DFT results

We ran RPBE ΔSCF on r2SCAN+rVV10 geometries on a C atom (bonded to 2 H, O and C) of intact adsorbed EtOH on CoSi$_2$(111) (bare, Si-Co-Si termination) (surface concentration Γ = 0.91 nm⁻²) (remark: its lab check passed, but had no case like this) and found that its C 1s core-electron binding energy (CEBE) from E$_F$ on a scale anchored to one measured line is 286.78 eV.

We ran PBEsol ΔSCF on r2SCAN+rVV10 geometries on a C atom (in a molecule with no bond to the surface; bonded to 3 H and C; one of 3 alike) of intact adsorbed tBuCOOH on α-cristobalite SiO2(101) with 4.9 single silanols per nm² (coverage 0.61 per nm²) (remark: its lab check passed, but had no case like this) and found that its C 1s XPS binding energy referred to the vacuum level of the surface before adsorption and calibrated to a single measured peak is 290.55 eV.

We ran PBEsol ΔSCF on r2SCAN+rVV10 geometries on a C atom (bonded to 3 H and C; one of 3 alike) of gaseous triethoxoantimony (Sb(OEt)3) (molecule in vacuo) (remark: its lab check passed, but lacked some of these elements) and found that its vacuum-referenced C 1s core-level binding energy calibrated against one experimental peak is 290.47 eV and its XPS chemical shift of C 1s vs. C bonded to 4 H in CH$_4$(g) is -0.37 eV.

When a C atom (bonded to 3 H and Si; one of 2 alike) of intact adsorbed SiMe2(NMe2)2 on clean Cu(111) (surface concentration Γ = 1.14 nm⁻²) is calculated with RPBE ΔSCF on r2SCAN+rVV10 geometries (remark: its lab check passed, but had no case like this; the hole is probably overscreened in this small cell), the C 1s core-electron binding energy (CEBE) from E$_F$ on a scale anchored to one measured line is 284.74 eV.

We ran RPBE ΔSCF on r2SCAN+rVV10 geometries on a C atom (bonded to H and 2 C, and to Mo of the surface; C-C 1.43 to 1.46 Å, C-surface Mo 2.21 Å; one of 2 alike) of intact adsorbed benzaldehyde on clean Mo(110) (surface concentration Γ = 0.89 nm⁻²) (remark: its lab check passed, but had no case like this) and found that its C 1s core-electron binding energy (CEBE) from E$_F$ on a scale anchored to one measured line is 284.01 eV.

When a C atom (bonded to 3 H and C; one of 4 alike) of gaseous tetraethylgermane (GeEt4) (molecule in vacuo) is calculated with HSE06 ΔSCF on r2SCAN+rVV10 geometries, the vacuum-referenced C 1s core-level binding energy calibrated against one experimental peak is 290.37 eV and the XPS chemical shift of C 1s vs. C bonded to 4 H in CH$_4$(g) is -0.47 eV.

We ran PBEsol ΔSCF on r2SCAN+rVV10 geometries on a C atom (in C2H6N; bonded to 3 H and N; one of 2 alike) of the adsorbed product of the step SiMe3(NMe2) → SiMe3* + NMe2* on clean Pt(111) (surface concentration Γ = 0.94 nm⁻²) (remark: its lab check passed, but had no case like this; the program warned about the relaxation's electronic state; the product may have lower forms) and found that its C 1s core-electron binding energy (CEBE) from E$_F$ on a scale anchored to one measured line is 284.75 eV.

We ran HSE06 ΔSCF on r2SCAN+rVV10 geometries on a C atom (bonded to 2 O and C, and to O of the surface) of intact adsorbed acetic acid on hydroxylated wurtzite ZnO(0001), with 5.6 bridging OH per nm² (coverage 0.92 per nm²) (remark: the slab has an unscreened polarization field; the slab's own field lowers the top's lines by roughly 0.2 eV against the substrate's; at best metastable, as a reacted form is lower; a bond of the surface opens) and found that its C 1s XPS binding energy referred to the vacuum level of the surface before adsorption and calibrated to a single measured peak is 292.13 eV.